Simulation summary

HfTiO4 (P2/c), F on O's site, site 4g at 0.24 0.08 0.59, in the growth that favours it most
functional: r2SCAN with HSE06 band edges
remark: further charges may be stable
defect formation energy of the +1 charge state for EF at the valence band edge: -3.54 eV
defect formation energy of the 0 charge state for EF at the valence band edge: 0.32 eV

Ir3Si5 (P21/c), C(Si) defect, site 4e at 0.45 0.22 0.31, in the growth that favours it most
functional: r2SCAN with HSE06 band edges
remark: further charges may be stable
defect formation energy of the 0 charge state for EF at the valence band edge: 3.50 eV
defect formation energy of the -2 charge state for EF at the valence band edge: 6.16 eV